Calculated properties

At the GGA-PBE level, PbV5Ge6 in P3m1 (on the lattice of PbSi5Ge6) (remark: doubtful) shows a magnetization M of 0.06 Bohr magnetons per atom. According to GGA-PBEsol, ZrTiS4 in P-4m2 has a cell volume per atom of 18.8 Å^3/atom. At the GGA-PBEsol level, TaWN in P3m1, #156 shows an average DOS within approximately ±0.2 eV of the Fermi level of 0.580 states/eV per atom and a mean Fermi velocity ⟨v_F⟩ of 6.253 10⁵ m/s. According to GGA-PBE, Pb2ZrSnO6 in Amm2 (remark: doubtful: it includes the strain energy of another functional's geometry) has a total-energy difference E − E(ordered Pmm2) of -8.719 meV/atom. According to PET-MAD-S 1.6+D3(BJ) (machine-learned potential), LiHgP in F4̄3m, #216 ((111) plane strained biaxially by +3%) (remark: without LO-TO splitting) has a highest phonon wavenumber at q = 0 (without LO–TO splitting) of 269 cm⁻¹. At the GGA-PBE level, VCo₆Sn₂Ge₄ in P6/mmm, #191 shows a largest atomic spin magnetic moment of 1.860 μB. According to GGA-PBE, lithium niobite (LiNbO₂) (biaxially strained by +1% in the (0001) plane, cell otherwise fixed) has a static relative permittivity of 16.9. At the HSE06@PBE level, Zn₅SeTe₄ in I4̄, #82 shows a theoretical minimum direct band gap of 2.157 eV. At the rigid-ion Morse (force field) level, Mg₂TiGeO₆ in R3, #146 ((101̄0) plane strained biaxially by -1.6%) shows an E(ε) − E(0) of 5.566 meV/atom and a mean in-plane stress (negative in compression) of -5.557 GPa. At the SevenNet-0 (machine-learned potential) level, Pb₂TiRuO₆ in I4/m, #87 (remark: without LO-TO splitting) shows a highest phonon wavenumber at q = 0 (without LO–TO splitting) of 698 cm⁻¹. According to PET-OMat-S (machine-learned potential), IrPd3 in P-6m2 (at 4 GPa) has a cell volume per atom of 14.8 Å^3/atom. According to GGA-PBEsol, TaNb₂P₃ in Cm, #8 (-4.5% [010] uniaxial strain) has a longest Nb–X distance (X = first-shell neighbor) of 2.526 Å and an average Poisson strain of 1.557 %.